Calculated properties

1. rock-salt NaBr: WC calculated smallest direct gap 4.085 eV; vs measured: band gap = 7.5 eV (NaCl structure)
2. trigonal CaBe$_2$P$_2$ (P$\bar{3}$m1): LDA calculated smallest direct gap 1.261 eV
3. zinc-blende ZnS, -3% biaxial strain in the (001) plane: PBEsol calculated smallest direct gap 2.100 eV; vs measured: unstrained ZnS (sphalerite, F-43m): band gap = 3.54 eV (298 K)
4. T2-MgAl$_2$C$_2$ (P$\bar{3}$m1), +2% uniaxial strain along [11-20], other dimensions held: HSE03 calculated smallest direct gap 3.559 eV
5. rock-salt MgS (Fm-3m): GW (G0W0 from PBE) calculated smallest direct gap 5.282 eV
6. trigonal LuCuS$_2$ (P3m1), on the lattice of ScCuS2: HSE06 calculated smallest direct gap 3.057 eV
7. NaCl: GW (G0W0 from PBE) calculated smallest direct gap 8.133 eV; vs measured: band gap = 8.75 eV (rock salt, mostly low-temperature values)
8. delafossite CuLaO$_2$: AM05 calculated smallest direct gap 2.447 eV